DFT results

We ran r²SCAN on Fe2RhGe (F-43m) and found that its largest local moment is 3.02 Bohr magnetons, its magnetisation μ_0M is 1.25 T, its magnitude of the spin polarisation P at the Fermi energy is 22 % and its ferromagnetic stabilization energy relative to the lowest competing magnetic order is 137 meV per magnetic atom.
We ran r²SCAN on HgCu₂Ba₂ (R3̄m) and found that its largest local moment is 0.08 Bohr magnetons, its magnetisation μ_0M is 0.03 T and its magnitude of the spin polarisation P at the Fermi energy is 0.0 %.
When ZrSc₂Si₂ (P4/mbm) is calculated with r²SCAN, the largest local moment is 0.27 Bohr magnetons, the magnetisation μ_0M is 0.00 T, the magnitude of the spin polarisation P at the Fermi energy is 0.0 % and the ferromagnetic stabilization energy relative to the lowest competing magnetic order is -5 meV per magnetic atom.
We ran r²SCAN on Mn₃Mg₂Se₃S₂ (I4/mmm) and found that its largest local moment is 4.36 Bohr magnetons, its magnetisation μ_0M is 0.00 T and its ferromagnetic stabilization energy relative to the lowest competing magnetic order is -81 meV per magnetic atom.